First-principles data

| crystal | system | method | remark | result |
|---|---|---|---|---|
| non-crystalline Ga2O3 | O atom (bonded to 3 Ga; 2.82 Å from the defect) at an O vacancy with one H 2.4 Å away (charge -1; as H on metal; the missing O was bonded to 4 Ga; the metals nearest to the vacant site are Ga at 1.2 Å, Ga at 1.5 Å, Ga at 3.2 Å, Ga at 3.4 Å and Ga at 3.4 Å) | r2SCAN | such values missed their lab check; a learned potential made the glass; metals trap two of the electrons | ¹⁷O quadrupolar coupling constant C_Q 5.66 MHz; η (EFG) 0.28 |
| amorphous 2:1:1 indium-gallium-zinc oxide | O atom (bonded to 2 In, 1 Ga and 1 Zn; 2.90 Å from the defect) at an O vacancy holding two H (charge 0; as two H on metals; the missing O was bonded to 1 In, 2 Ga and 1 Zn; nearest metals Ga at 1.7 Å, Zn at 1.8 Å, In at 2.2 Å, Ga at 3.1 Å and In at 3.7 Å) | r2SCAN | such values missed their lab check; a learned potential made the glass | ¹⁷O quadrupolar coupling constant C_Q 2.13 MHz; η (EFG) 0.82 |
| a-Ga-Zn-O (cation ratio Ga:Zn = 1:1) | O atom (bonded to 2 Ga and 2 Zn at 1.85 to 2.08 Å), defect-free quenched configuration #4 | HSE06 on r²SCAN geometries | such values missed their lab check; a learned potential made the glass | ¹⁷O quadrupolar coupling constant C_Q 2.15 MHz |
| a-Ga-Zn-O (cation ratio Ga:Zn = 5:1) | O atom (bonded to 3 Ga; 3.09 Å from the defect) at an O vacancy with one H 2.4 Å away (charge -1; as H on metal; the missing O was bonded to 3 Ga; the metals nearest to the vacant site are Ga at 1.5 Å, Ga at 1.7 Å, Ga at 2.1 Å, Ga at 3.1 Å and Zn at 3.4 Å) | r2SCAN | such values missed their lab check; a learned potential made the glass; metals trap two of the electrons | ¹⁷O quadrupolar coupling constant C_Q 3.62 MHz; η (EFG) 0.51 |
| a-In-Ga-O (cation ratio In:Ga = 1:5) | O atom (bonded to 3 Ga; to 1 In and 3 Ga without the defect; 2.37 Å from the defect) at an O vacancy (charge +2; the missing O was bonded to 1 In and 2 Ga; nearest metals Ga at 1.7 Å, Ga at 2.3 Å, In at 2.5 Å, Ga at 3.0 Å and Ga at 3.2 Å) | LAK on r²SCAN geometries | such values missed their lab check; a learned potential made the glass | ¹⁷O quadrupolar coupling constant C_Q 5.40 MHz |
| amorphous In-Ga-Zn oxide (In:Ga:Zn = 1:2:1) | O atom (bonded to 3 In and 1 Ga at 2.07 to 2.19 Å), defect-free, quenched sample 7 | HSE06 on r²SCAN geometries | such values missed their lab check; a learned potential made the glass | ¹⁷O quadrupolar coupling constant C_Q 2.37 MHz |
| amorphous In-Ga-Zn oxide (In:Ga:Zn = 5:1:6) | O atom (bonded to 4 Zn at 1.90 to 2.05 Å), defect-free, quenched sample 6 | r2SCAN | such values missed their lab check; a learned potential made the glass; the sign means little, as η is near 1 | ¹⁷O quadrupolar coupling constant C_Q 3.02 MHz; η (EFG) 0.94 |
| amorphous 1:3:6 indium-gallium-zinc oxide | O atom (bonded to 1 Ga and 2 Zn at 1.83 to 1.97 Å) (the higher in coupling of 2 such), defect-free quenched configuration #8 | HSE06 on r²SCAN geometries | such values missed their lab check; a learned potential made the glass | ¹⁷O quadrupolar coupling constant C_Q 4.44 MHz |
| a-Ga-Zn-O (cation ratio Ga:Zn = 2:1) | O atom (bonded to 2 Ga and 1 Zn; 3.07 Å from the defect) at interstitial H (charge -1; as a hydroxyl; nearest metals Ga at 2.3 Å, Zn at 2.4 Å, Ga at 2.5 Å, Ga at 2.5 Å and Zn at 2.7 Å) | LAK on r²SCAN geometries | such values missed their lab check; a learned potential made the glass; metals trap two of the electrons; includes a lasting rearrangement of the glass | ¹⁷O quadrupolar coupling constant C_Q 5.23 MHz |
| amorphous 2:1:3 indium-gallium-zinc oxide | O atom (bonded to 3 In and 2 Zn; to 3 In and 1 Zn without the defect; 2.75 Å from the defect) at an O vacancy (charge 0; the missing O was bonded to 2 In and 2 Zn; nearest metals Zn at 1.4 Å, In at 1.8 Å, Zn at 1.9 Å, In at 2.5 Å and In at 3.5 Å) | HSE06 on r²SCAN geometries | such values missed their lab check; a learned potential made the glass | ¹⁷O quadrupolar coupling constant C_Q 2.22 MHz |
| a-In-Ga-O (cation ratio In:Ga = 3:1) | O atom (bonded to 2 In and 1 Ga; 3.65 Å from the defect) at an O vacancy (charge +2; the missing O was bonded to 3 In; nearest metals In at 2.5 Å, In at 2.6 Å, In at 2.9 Å, Ga at 3.1 Å and In at 3.2 Å) | LAK on r²SCAN geometries | such values missed their lab check; a learned potential made the glass; includes a lasting rearrangement of the glass | ¹⁷O quadrupolar coupling constant C_Q -2.69 MHz |
| a-Ga-Zn-O (cation ratio Ga:Zn = 1:2) | O atom (bonded to 1 Ga and 3 Zn; 3.25 Å from the defect) at an O vacancy holding one H (charge -1; as H on metal; the missing O was bonded to 4 Zn; nearest metals Zn at 1.7 Å, Zn at 2.0 Å, Zn at 2.3 Å, Zn at 2.7 Å and Zn at 3.3 Å) | LAK on r²SCAN geometries | such values missed their lab check; a learned potential made the glass; it may ionize in a larger cell; metals trap two of the electrons, and in HSE06 such forms are almost never as stable as charge +1; includes a lasting rearrangement of the glass | ¹⁷O quadrupolar coupling constant C_Q -3.21 MHz |
| a-Ga-Zn-O (cation ratio Ga:Zn = 1:5) | O atom (of a hydroxyl; neighbours Zn at 2.00 Å (which has 4 O), Zn at 2.00 Å (4 O), Zn at 2.20 Å (3 O); H at 0.994 Å; 0.99 Å from the defect) at interstitial H (charge -1; as a hydroxyl; nearest metals Zn at 2.3 Å, Zn at 2.3 Å, Zn at 2.4 Å, Zn at 2.6 Å and Zn at 2.9 Å) | HSE06 on r²SCAN geometries | such values missed their lab check; a learned potential made the glass; it may ionize in a larger cell; metals trap two of the electrons, and in HSE06 such forms are almost never as stable as charge +1; includes a lasting rearrangement of the glass | ¹⁷O quadrupolar coupling constant C_Q -4.81 MHz; η (EFG) 0.14 |
| a-In-Ga-O (cation ratio In:Ga = 1:1) | O atom (bonded to 1 In and 3 Ga; 2.51 Å from the defect) at an O vacancy holding two H (charge 0; as two H on metals; the missing O was bonded to 2 In and 2 Ga; nearest metals Ga at 2.2 Å, Ga at 2.2 Å, In at 2.3 Å, In at 2.8 Å and In at 3.4 Å) | HSE06 on r²SCAN geometries | such values missed their lab check; a learned potential made the glass | ¹⁷O quadrupolar coupling constant C_Q 2.40 MHz |
| amorphous 1:1:4 indium-gallium-zinc oxide | O atom (bonded to 1 Ga and 3 Zn; to 1 Ga and 2 Zn without the defect; 2.63 Å from the defect) at interstitial H (charge -1; as H on metal; nearest metals Zn at 1.6 Å, Zn at 1.7 Å, Ga at 3.0 Å, Ga at 3.1 Å and Zn at 3.6 Å) | LAK on r²SCAN geometries | such values missed their lab check; a learned potential made the glass; usually not the lowest form at this charge | ¹⁷O quadrupolar coupling constant C_Q -2.46 MHz |
| a-In-Zn-O (cation ratio In:Zn = 1:1) | O atom (bonded to 3 In and 1 Zn; 2.47 Å from the defect) at an O vacancy holding one H (charge -1; as H on metal; the missing O was bonded to 1 In and 2 Zn; nearest metals Zn at 1.7 Å, In at 1.9 Å, Zn at 2.0 Å, Zn at 3.1 Å and Zn at 3.4 Å) | HSE06 on r²SCAN geometries | such values missed their lab check; a learned potential made the glass; it may ionize in a larger cell; metals trap two of the electrons, and in HSE06 such forms are almost never as stable as charge +1 | ¹⁷O quadrupolar coupling constant C_Q -4.04 MHz |
| amorphous In-Zn oxide (In:Zn = 2:1) | O atom (bonded to 4 In at 2.14 to 2.17 Å), defect-free, quenched sample 5 | r2SCAN | such values missed their lab check; a learned potential made the glass; the sign means little, as η is near 1 | ¹⁷O quadrupolar coupling constant C_Q -1.82 MHz; η (EFG) 0.99 |
| amorphous 1:4:1 indium-gallium-zinc oxide | O atom (bonded to 2 Ga and 1 Zn; 3.31 Å from the defect) at an O vacancy holding two H (charge +2; as one H on metal and a hydroxyl; the missing O was bonded to 3 Ga; nearest metals Ga at 1.5 Å, Zn at 2.9 Å, Ga at 3.0 Å, Ga at 3.0 Å and Ga at 3.0 Å) | r2SCAN | such values missed their lab check; a learned potential made the glass; includes a lasting rearrangement of the glass | ¹⁷O quadrupolar coupling constant C_Q 5.47 MHz; η (EFG) 0.45 |
| amorphous 3:1:2 indium-gallium-zinc oxide | O atom (bonded to 2 In, 1 Ga and 1 Zn; 2.71 Å from the defect) at an O vacancy with one H 2.3 Å away (charge -1; as H on metal; the missing O was bonded to 3 In and 1 Ga; the metals nearest to the vacant site are Ga at 1.8 Å, In at 2.1 Å, In at 2.3 Å, In at 2.7 Å and Zn at 3.0 Å) | HSE06 on r²SCAN geometries | such values missed their lab check; a learned potential made the glass; the structure isn't a minimum in HSE06; it may ionize in a larger cell; metals trap two of the electrons, and in HSE06 such forms are almost never as stable as charge +1; the sign means little, as η is near 1 | ¹⁷O quadrupolar coupling constant C_Q 4.05 MHz |
| amorphous 2:1:2 indium-gallium-zinc oxide | O atom (bonded to 2 In and 2 Zn; 3.19 Å from the defect) at interstitial H (charge -1; as H on metal; nearest metals Zn at 1.6 Å, In at 1.9 Å, Ga at 3.4 Å, Zn at 3.5 Å and Zn at 3.5 Å) | HSE06 on r²SCAN geometries | such values missed their lab check; a learned potential made the glass; usually not the lowest form at this charge | ¹⁷O quadrupolar coupling constant C_Q 1.03 MHz |
| amorphous 2:3:1 indium-gallium-zinc oxide | O atom (bonded to 2 In, 1 Ga and 1 Zn at 1.89 to 2.30 Å), defect-free quenched configuration #3 | HSE06 on r²SCAN geometries | such values missed their lab check; a learned potential made the glass; the sign means little, as η is near 1 | ¹⁷O quadrupolar coupling constant C_Q -1.77 MHz |
| amorphous 3:2:1 indium-gallium-zinc oxide | O atom (bonded to 3 In and 1 Ga; 2.66 Å from the defect) at an O vacancy with one H 2.3 Å away (charge -1; as H on metal; the missing O was bonded to 2 In and 2 Ga; the metals nearest to the vacant site are In at 1.8 Å, Ga at 2.2 Å, In at 2.4 Å, Ga at 2.4 Å and In at 2.8 Å) | LAK on r²SCAN geometries | such values missed their lab check; a learned potential made the glass; metals trap two of the electrons, and in HSE06 such forms are almost never as stable as charge +1 | ¹⁷O quadrupolar coupling constant C_Q -1.47 MHz |
| a-In-Zn-O (cation ratio In:Zn = 1:2) | O atom (bonded to 1 In and 3 Zn; to 2 In and 2 Zn without the defect; 2.64 Å from the defect) at interstitial H (charge -1; as a hydroxyl; nearest metals Zn at 2.2 Å, Zn at 2.4 Å, Zn at 2.5 Å, In at 2.7 Å and In at 2.7 Å) | r2SCAN | such values missed their lab check; a learned potential made the glass; metals trap two of the electrons, and in HSE06 such forms are almost never as stable as charge +1; includes a lasting rearrangement of the glass | ¹⁷O quadrupolar coupling constant C_Q 3.15 MHz; η (EFG) 0.75 |
| a-In-Zn-O (cation ratio In:Zn = 1:5) | O atom (bonded to 1 In and 3 Zn at 2.00 to 2.24 Å), defect-free quenched configuration #5 | r2SCAN | such values missed their lab check; a learned potential made the glass | ¹⁷O quadrupolar coupling constant C_Q -3.91 MHz; η (EFG) 0.71 |
| amorphous In-Ga-Zn oxide (In:Ga:Zn = 1:1:2) | O atom (bonded to 2 In and 1 Zn; 3.68 Å from the defect) at an O vacancy (charge +2; the missing O was bonded to 2 In and 2 Zn; nearest metals Zn at 2.3 Å, In at 2.3 Å, In at 2.4 Å, Zn at 2.9 Å and Zn at 3.2 Å) | r2SCAN | such values missed their lab check; a learned potential made the glass; includes a lasting rearrangement of the glass | ¹⁷O quadrupolar coupling constant C_Q 4.03 MHz; η (EFG) 0.60 |
| a-InGaZnO4 at a low density of 5.53 g/cm³ | O atom (bonded to 1 In and 2 Ga; 3.04 Å from the defect) at an O vacancy with one H 2.7 Å away (charge -1; as H on metal; the missing O was bonded to 1 Ga and 2 Zn; the metals nearest to the vacant site are Ga at 1.4 Å, Zn at 1.8 Å, Ga at 2.9 Å, Zn at 3.4 Å and Ga at 3.7 Å) | LAK on r²SCAN geometries | such values missed their lab check; a learned potential made the glass; metals trap two of the electrons, and in HSE06 such forms are almost never as stable as charge +1 | ¹⁷O quadrupolar coupling constant C_Q 4.73 MHz |
| amorphous 4:1:1 indium-gallium-zinc oxide | O atom (bonded to 4 In; 3.35 Å from the defect) at an O vacancy holding one H (charge +1; as H on metal; the missing O was bonded to 3 In; nearest metals In at 2.1 Å, In at 2.2 Å, In at 2.2 Å, In at 3.0 Å and In at 3.5 Å) | LAK on r²SCAN geometries | such values missed their lab check; a learned potential made the glass | ¹⁷O quadrupolar coupling constant C_Q -3.02 MHz |
| amorphous In2O3 | O atom (neighbours In at 2.07 Å (which has 5 O), In at 2.12 Å (6 O), In at 2.20 Å (5 O); 2.66 Å from the defect) at interstitial H (charge -1; as H on metal; nearest metals In at 1.8 Å, In at 2.0 Å, In at 2.9 Å, In at 3.1 Å and In at 3.1 Å) | r2SCAN | such values missed their lab check; a learned potential made the glass; usually not the lowest form at this charge; includes a lasting rearrangement of the glass; the sign means little, as η is near 1 | ¹⁷O quadrupolar coupling constant C_Q 2.93 MHz; η (EFG) 0.95 |
| a-In-Ga-O (cation ratio In:Ga = 1:2) | O atom (bonded to 1 In and 2 Ga; 2.81 Å from the defect) at interstitial H (charge -1; as a hydroxyl; nearest metals In at 2.5 Å, In at 2.5 Å, Ga at 2.5 Å, Ga at 2.6 Å and In at 2.6 Å) | LAK on r²SCAN geometries | such values missed their lab check; a learned potential made the glass; metals trap two of the electrons, and in HSE06 such forms are almost never as stable as charge +1 | ¹⁷O quadrupolar coupling constant C_Q 4.34 MHz |
| amorphous In-Ga-Zn oxide (In:Ga:Zn = 1:3:2) | O atom (bonded to 1 In and 3 Ga; 3.11 Å from the defect) at interstitial H (charge -1; as H on metal; nearest metals Ga at 1.6 Å, Zn at 1.8 Å, Ga at 3.1 Å, In at 3.2 Å and Ga at 3.3 Å) | HSE06 on r²SCAN geometries | such values missed their lab check; a learned potential made the glass; usually not the lowest form at this charge; the sign means little, as η is near 1 | ¹⁷O quadrupolar coupling constant C_Q 3.36 MHz |